{"formula": "the reaction CH3CHNHCH3* → CH3CNHCH3* + H* on Rh(111)", "xc": "optB88-vdW//rev-vdW-DF2", "remark": "the same calculation in rev-vdW-DF2 missed its lab check", "activation energy from the adsorbed reactant [eV]": 0.58}
{"formula": "SiH* dissociation into H* and Si* on F-covered Mo(110) (10.7 F atoms nm⁻²)", "case": "supercell area of 1.12 nm²", "xc": "r2SCAN+rVV10//rev-vdW-DF2", "remark": "the same calculation in rev-vdW-DF2 missed its lab check on clean surfaces' barriers; the layer rearranges into a higher form than its reference, and a lower one may exist; the layer has a lower arrangement that the search missed; the saddle is mainly another motion than the bond's breaking", "activation energy from the adsorbed reactant [eV]": 0.29, "reverse activation barrier from the separately adsorbed products [eV]": 0.42}
{"formula": "reaction Ru(EtCp)(dmpd)* → Ru(cyclo[C(CHCH3)CHCHCHCH])(dmpd)* + H* on Ru(0001) precovered with 10.1 H per nm²", "case": "1.59 nm² cell, dmpd: 2,4-dimethylpentadienyl", "xc": "rev-vdW-DF2", "remark": "this method missed its lab check on clean surfaces' barriers; the search may have missed a lower arrangement of the layer", "activation energy from the adsorbed reactant [eV]": 0.51, "ΔEa,app (covered − clean), with gas-phase reference states [eV]": 0.39}
{"formula": "HCOOH* dissociation to CHOH* + O* at the (111) surface of iridium", "xc": "RPBE//rev-vdW-DF2", "activation energy from the adsorbed reactant [eV]": 1.16, "transition-state level on the energy profile, with the gas-phase reactant as zero [eV]": 1.10}
{"formula": "surface reaction SiFCH₃_ads → CH₃_ads + SiF_ads on tetragonal MoSi₂(112), Si termination", "xc": "RPBE//rev-vdW-DF2", "activation energy from the adsorbed reactant [eV]": 1.21}
{"formula": "SiBr₂N(CH₃)₂* → N(CH₃)₂* + SiBr₂* on TiSi₂(021) (C49, Si-term., a < c < b)", "xc": "RPBE//rev-vdW-DF2", "activation energy from the adsorbed reactant [eV]": 0.43}